Computed values

Compound & Symmetry & Case & Theory & Volume [Å³/atom] \\
\hline
CdGaSSb & R3m, no. 160 & +3% biaxial strain in the (11-20) plane & r2SCAN meta-GGA & 28.3 \\